| formula | symmetry | system | theory | remark | result |
|---|---|---|---|---|---|
| Ni$_2$Cu$_3$Al$_3$ | P-62m | - | GGA-PBEsol | - | ΔE$_f$ -0.36 eV/atom |
| Mg$_4$Bi$_3$ | I-43d | point defect V$_{Mg}^{×}$, Bi-rich environment, 28 atoms per supercell | LDA | doubtful: it includes the strain energy of another functional's geometry | ΔE$_f$ 0.92 eV |
| Zr$_4$PtGa (101) | P4/mcc | thickness t = 8.4 Å | LDA | doubtful: it includes the strain energy of another functional's geometry | specific surface energy 1.93 J/m² |
| AuCoF$_6$ | - | point defect Ni$_{Co}$ in a sheet, sublattice concentration 1/4 | GGA-PBEsol | doubtful: two programs disagree under PBEsol | total magnetization of the cell 13 Bohr magnetons |
| PtCoNi2Si2 | P4mm | - | GGA-PBEsol | - | c$_{33}$ 393.1 GPa; c$_{44}$ 68.24 GPa; isotropic Poisson ratio (VRH) 0.361; polycrystalline longitudinal sound velocity 5.664 km/s; S-wave velocity of the polycrystalline material 2.639 km/s; θ$_D$ from elastic constants 388.8 K |
| Pd$_2$PtNiS$_8$ | C2/m | - | HSE06+D3 | - | theoretical energy band gap 0.72 eV |
| FeIr$_2$Ni$_8$ (100) | C2/m | thickness t = 12.3 Å | GGA-PBEsol | - | work function 4.91 eV |
| Y$_2$Se$_3$ | C2/m | point defect V$_{Se}^{×}$ (site 1 of 2), periodic cell with 30 atoms | LDA | doubtful: the moment doesn't fit the electron count, so bands are partly filled on this k-mesh | total magnetization of the cell 0.991 Bohr magnetons; maximum atom-resolved spin moment 0.295 Bohr magnetons |